Simulation summary

We ran r2SCAN meta-GGA on Sn3PF3 in R3c, #161 and found that its net magnetization is 0.00 μB/atom. We ran r²SCAN+rVV10 on the Li-Pt-Bi compound LiPtBi in F-43m, #216 and found that its mass density is 10.91 g cm⁻³, its energy relative to competing phases is 40 meV atom⁻¹, its atomization energy per atom is 3.86 eV per atom and its density of states at the Fermi energy is 0.45 per eV per atom. When Cs3CaF5 in Immm is calculated with r2SCAN meta-GGA (remark: without LO-TO splitting), the highest phonon wavenumber at q = 0 (without LO–TO splitting) is 422 cm⁻¹. We ran anisotropic Eliashberg theory in r²SCAN on Sr2Rh3Ir2B4 (strontium rhodium iridium boride) in Fmmm, #69 and found that its anisotropic Eliashberg T_c (r2SCAN) is 13.4 K. When Na2MgF4 (sodium magnesium fluoride) in Pbam, #55 is calculated with r2SCAN meta-GGA, the net magnetization is 0.00 μB/atom. We ran r²SCAN+rVV10 on KSnSb (potassium tin antimonide) in P6_3mc, #186 and found that its theoretical Kane energy E_P of the lowest direct interband transition is 1.64 eV and its theoretical energy of the absorption threshold above the fundamental gap is 0.69 eV. We ran r2SCAN meta-GGA on CaRuSi (calcium ruthenium silicide) in P4/nmm, #129 and found that its mean atomic volume is 20.0 Å3/atom. We ran Boltzmann equation in PET-MAD, on a structure that the potential relaxed and DFT didn't on Be2BO3F in R32 (temperature: 300) and found that its directionally averaged lattice contribution to the thermal conductivity at 300 K (MLFF + BTE) is 16.48 W/m·K, its lattice thermal conductivity along the most conductive direction at 300 K from the Boltzmann transport equation with a machine-learned potential is 17.60 W/m·K, its LTC in the most thermally resistive direction at 300 K from the phonon Boltzmann equation with MLIP force constants is 15.92 W/m·K, its ratio of κ_L along the most conductive direction to that along the least conductive at 300 K (Boltzmann transport, ML interatomic potential) is 1.11, its directionally averaged lattice thermal conductivity κ_L of the isotopically pure crystal at 300 K from the phonon BTE with an ML potential is 16.60 W/m·K and its mode-averaged relative phonon linewidth ⟨Γ/ω⟩ (MLFF + BTE, 300 K) is 1.2 %.